Calculations on the reaction N-H* + Si2Cl6 → N-Si(SiCl3)Cl2* + HCl (first ligand exchange; SiCl3 = trichlorosilyl) on (NH₂ + H)/Si(100)-(2×1) at one pair per dimer with all NH₂ along the same edge of the row (simulation box cross-sectional area: 1.18 nm2) with transition-state theory on rev-vdW-DF2//r²SCAN+rVV10 (remark: r2SCAN+rVV10 missed its lab check on barriers; the products lie above the transition state) yield a log10(kf/s⁻¹) at 400 °C starting from the adsorbed pre-reaction complex of 11.8.

With transition-state theory on HSE06-D3(BJ)//r²SCAN+rVV10, we obtain for the reaction Si2H6(g) + H* → Si2H5* + H2(g) (exchange with a surface group; the molecule's Si atom gives one of its own H atoms to the leaving group, and takes the surface's) at a surface Ge atom next to Ge on Si(001)-(2×1):H (slab model with a 2.36 nm² lateral cell) (remark: not checked against measurements) a lg(k/s⁻¹), adsorbed state → TS, at 800 °C of 3.7 and a lg(k/s⁻¹), adsorbed state → TS, at 1000 °C of 5.3.